Co3NiSi8 (space group Cmmm), neutral Si monovacancy (next to 2 Co and 2 Ni), periodic cell with 24 atoms | GGA-PBEsol | mean outward shift of the defect site's first shell of neighbours 0.009 Å | largest shift of a host atom 0.033 Å
cubic perovskite BaMoO3, neutral Mo monovacancy, periodic cell with 35 atoms | r²SCAN | mean outward shift of the defect site's first shell of neighbours 0.215 Å | largest shift of a host atom 0.215 Å